Computed values

Crystal & Space group & Case & Theory & Remark & Result \\
\hline
Si(100)-(2×1), with one OH and one H on each dimer, and every OH on the same side of the row & - & C atom (in C6H16HfN2; bonded to 3 H and N; one of 2 alike) of the adsorbed product of the step O-H* + O-Hf(NEtMe)3* → (O)2Hf(NEtMe)2* + HNEtMe (earlier: Hf(NEtMe)4 binds at O-H and loses NEtMe as HNEtMe), coverage 0.85 per nm² & r²SCAN ΔSCF on r²SCAN+rVV10 geometries & its lab check passed, but had no case like this; the product may have lower forms & C 1s XPS peak position on a binding-energy scale zeroed at the adsorbate-free surface's vacuum level and calibrated with one measured line 290.31 eV \\
TaC & Fm-3m & Ru_Ta & PBEsol on r²SCAN geometries & not checked against measurements & defect formation energy of dissolved Ru, chemical potentials fixed by bulk Ru and bulk Ta 3.30 eV \\
chlorinated m-HfO₂(-111), Cl areal density 9.2 × 10¹⁴ cm⁻² & - & reaction Hf(C2H5)2* + Cl* + C2H6(g) → Hf(C2H5)3* + HCl(g) at a top Hf atom (originally bonded to 4 O and 3 Cl), 1.31 nm² surface cell & RPBE//r²SCAN+rVV10 & not checked against measurements; includes the strain of a crowded layer; may include a rearrangement of the surface & ΔE of ligand uptake 2.46 eV \\
InGaZnO₄ (amorphous, low density, 5.24 g/cm³) & - & O atom (bonded to 1 In, 1 Ga and 1 Zn; to 1 In and 2 Ga without the defect; 3.88 Å from the defect) at interstitial H (charge +1; as a hydroxyl; nearest metals Ga at 2.4 Å, Ga at 2.5 Å, Zn at 2.9 Å, Zn at 3.1 Å and Ga at 3.2 Å) & HSE06 on r²SCAN geometries & such values missed their lab check; a learned potential made the glass & NQCC C_Q for ¹⁷O 3.36 MHz \\
SiCl₄ on clean IrO₂(110) & - & molecularly adsorbed at 0.83 per nm² & vdW-DF2 & the same calculation in r2SCAN+rVV10 missed its lab check; the thin slab distorts; at best metastable, as a reacted form is lower in r2SCAN+rVV10 & adsorption energy E_ads (negative = exothermic) -1.11 eV \\
SiH₂(NCO) → SiH₂ + NCO (gas phase) & - & - & ωB97M-V//ωB97X-D3(BJ) & not checked against measurements & bond dissociation energy at 0 K 3.87 eV \\
decomposition of adsorbed SiH₃N(C(CH₃)(NCH₃))(CH₃) to adsorbed SiH₂N(C(CH₃)(NCH₃))(CH₃) and an adsorbed hydrogen atom on the silicon-terminated (111) surface of CoSi₂ & - & - & optB88-vdW//rev-vdW-DF2 & not checked against measurements & ΔrE for separately adsorbed species -1.41 eV \\
CH₃C(CH)N adsorbed on the Si-terminated Mo₃Si(110) surface & - & - & optB88-vdW//rev-vdW-DF2 & the same calculation in rev-vdW-DF2 missed its lab check & ΔEf (vs. CH₄(g), NH₃(g), H₂(g)) 2.26 eV \\
amorphous mixed oxide of indium, gallium and zinc in the atomic proportions 1:3:6 & - & Zn atom (neighbours O at 1.89, 1.96 and 1.97 Å; nearest metal Zn at 2.58 Å; 1.96 Å from the defect) at an O vacancy holding one H (charge 0; as H on metal; the missing O was bonded to 4 Zn; nearest metals Zn at 2.0 Å, Zn at 2.0 Å, Zn at 2.0 Å, Zn at 2.2 Å and Zn at 3.2 Å) & r²SCAN & not checked against measurements; a learned potential made the glass; it may ionize in a larger cell; the isotropic part lacks core polarization; this form is never the stable one in HSE06 & ⁶⁷Zn isotropic hyperfine parameter A_iso 268 MHz; principal value of A(⁶⁷Zn) with the smallest magnitude 257 MHz; principal value of A(⁶⁷Zn) with the second-largest magnitude 260 MHz; ⁶⁷Zn hyperfine tensor eigenvalue of greatest magnitude 287 MHz \\
a-SiO₂ with a surface OH coverage of 4.1 per nm² & - & reaction C3H9OSi* + H* → C3H10OSi at a full inhibitor layer of (diethylamino)trimethylsilane (bound by SiMe3(NEt2) + H* → SiC3H9* + C4H11N; 2.8 per nm²), 1.45 nm² supercell & transition-state theory on optB88-vdW//r²SCAN+rVV10 & r2SCAN+rVV10 missed its lab check on layers' densities and losses; a lower path may exist; an unconfirmed saddle; one patch of a glass that a learned potential made; the loss may only thin the layer; the slab has a lower form; with estimated vibrations & log10 of the site-normalised net rate (s⁻¹) at 150 °C, parallel reactions not considered -6.0; log10 of the site-normalised net rate (s⁻¹) at 250 °C, parallel reactions not considered -1.4; log10 of the site-normalised net rate (s⁻¹) at 350 °C, parallel reactions not considered 1.2; log10 of the site-normalised net rate (s⁻¹) at 450 °C, parallel reactions not considered 2.9 \\
rocksalt MgO & - & P_Mg, q = +1, no scattering by free electrons or holes & PBEsol (partly with r²SCAN force constants) + T-matrix and Boltzmann transport & the same calculation in r2SCAN missed its lab check on dopants that give free carriers; the defect's scattering is probably a little low & critical defect concentration for a 10% drop in κL at 300 K 2.9e+19 cm^-3; critical defect concentration for a 50% drop in κL at 300 K 5e+20 cm^-3 \\
cubic BAs & - & v_B, net magnetization 1 μB (q = -2), 0 μB (q = -3) & DD-r²SCAN & the carrier changes its orbital on the way; such barriers missed their lab check, and real ones can be far lower & electron capture barrier Eb (classical, CCD, initial charge state q = -2) 0.09 eV; Marcus barrier for electron capture in charge state -2 0.10 eV \\
hydrogenated amorphous silicon carbonitride (a-SiCN:H, 21 at.% H, Si₄₆N₃₂C₂₆H₂₈ cell) & - & one N2 molecule, site of lowest insertion energy in one supercell, nearest atom of the unperturbed glass 2.36 Å from its center, tightest contact N–H 2.20 Å & r²SCAN on r²SCAN+rVV10 geometries & not checked against measurements; the glass is a bond-switching model; for the intact gas, which may also react with the glass & incorporation energy E_inc (free-gas reference, negative means bound) 0.01 eV \\
ZrHfO₄ & Pc & W_Hf, net magnetization 1 μB (q = -3), 0 μB (q = -4) & HISS & such barriers missed their lab check, and real ones can be far lower & electron capture barrier Eb (classical, CCD, initial charge state q = -3) 0.18 eV; Marcus barrier for electron capture in charge state -3 0.15 eV \\
gas-phase dissociation Ta(NtBu)Cl3⁺ → Ta(NtBu)Cl2 + Cl⁺ & - & - & ωB97M-V//ωB97X-D3(BJ) & not checked against measurements & dissociation energy at 0 K 8.77 eV \\
the gas-phase reaction GaH3 + NH3 → GaH2(NH2) + H2 & - & - & ωB97M-V//PBE0-D3(BJ) & not checked against measurements & ΔH(298 K) of reaction -38.4 kJ mol⁻¹; G(products) − G(reactants) at 298 K and 1 bar -34 kJ mol⁻¹; G(products) − G(reactants) at 500 K and 1 bar -31 kJ mol⁻¹; G(products) − G(reactants) at 700 K and 1 bar -30 kJ mol⁻¹ \\